At the GGA-PBEsol level, the (100) face of AgZnAsO4 (#82) (5.0 Å thick) shows a surface energy per unit area of 0.43 J m⁻². According to GGA-PBEsol, the (0001) face of Ti6Al2O (#164) (9.3 Å thick) has a surface energy per unit area of 2.39 J m⁻². According to HSE06, the (10-11) face of IrRh2In4 (#166) (11.5 Å thick) (remark: doubtful: it includes the strain energy of another functional's geometry) has a surface energy per unit area of 1.37 J m⁻². At the r²SCAN+SOC level, the (110) surface of Pd2InAl (P4/mmm) (17.3 Å film) (remark: doubtful: it includes the strain energy of another functional's geometry) shows a surface energy per unit area of 1.09 J m⁻². At the r²SCAN+rVV10 level, the (110) surface of Ni5Ga4Al (P4/mmm) (8.2 Å film) shows a surface energy per unit area of 1.58 J m⁻². According to GGA-PBEsol, the (110) face of MnRhNiAl (#216) (6.2 Å thick) has a surface energy per unit area of 2.06 J m⁻². According to PET-MAD-S 1.6 (machine-learned potential), the (010) face of Pt2AuZn6 (#12) (7.6 Å thick) has a surface energy per unit area of 1.30 J m⁻². At the PET-MAD-S 1.6 (machine-learned potential) level, the (11-20) surface of MgZn3SSe3 (P3m1) (9.9 Å film) shows a surface energy per unit area of 0.40 J m⁻². According to HSE06, the (100) surface of TaFe2Pt (I-4m2) (5.6 Å film) (remark: doubtful: it includes the strain energy of another functional's geometry) has a surface energy per unit area of 2.42 J m⁻². At the r²SCAN level, the (010) face of Cd3SSeTe (#9) (11.3 Å thick) shows a surface energy per unit area of 0.31 J m⁻². According to PET-OMAD-S (machine-learned potential), the (100) face of CaAg3In (#107) (6.2 Å thick) has a surface energy per unit area of 0.80 J m⁻². At the GGA-PBEsol level, the (110) face of Zr2TaFe (#99) (8.8 Å thick) shows a surface energy per unit area of 1.89 J m⁻². At the r²SCAN level, the (0001) face of CoNi2 (#164) (18.0 Å thick) (remark: doubtful: it includes the strain energy of another functional's geometry) shows a surface energy per unit area of 1.94 J m⁻². According to LDA, the (0001) face of Li2ZnSi (#194) (12.2 Å thick) (remark: doubtful: it includes the strain energy of another functional's geometry) has a surface energy per unit area of 0.47 J m⁻². At the HSE06 level, the (11-20) face of FrK2H3 (#164) (6.2 Å thick) shows a surface energy per unit area of 0.24 J m⁻². According to r²SCAN, the (11-20) face of La2PdCuGe2 (#187) (8.6 Å thick) has a surface energy per unit area of 1.30 J m⁻². According to WC, the (110) face of Au5In (#10) (8.5 Å thick) (remark: doubtful: it includes the strain energy of another functional's geometry) has a surface energy per unit area of 1.32 J m⁻². At the GGA-PBEsol level, the (100) surface of BaPdAlSi2 (I-4m2) (6.4 Å film) shows a surface energy per unit area of 1.04 J m⁻². At the PET-OMat-S (machine-learned potential) level, the (110) face of Sr3Mg2Al4 (#12) (8.8 Å thick) shows a surface energy per unit area of 0.45 J m⁻². According to GGA-PBEsol, the (001) surface of alpha-cristobalite SiO2 (P41212) (7.0 Å film) has a surface energy per unit area of 2.04 J m⁻². Experiment gives SiO2 (amorphous) a mean surface energy of 0.259 J/m² (296 K, heat of solution). According to HSE06, the (11-20) surface of TiTaNb2C3 (R3m) (4.7 Å film) (remark: doubtful: it includes the strain energy of another functional's geometry) has a surface energy per unit area of 3.50 J m⁻². According to PBEsol+SOC, the (311) face of L12 FePd3 (3.5 Å thick) (remark: doubtful: it includes the strain energy of another functional's geometry) has a surface energy per unit area of 2.04 J m⁻². According to SevenNet-0 (machine-learned potential), the (001) face of barium titanate (#15) (11.9 Å thick) has a surface energy per unit area of 0.53 J m⁻². At the GGA-PBEsol level, the (100) face of Ti4CO5 (#12) (12.2 Å thick) shows a surface energy per unit area of 0.74 J m⁻².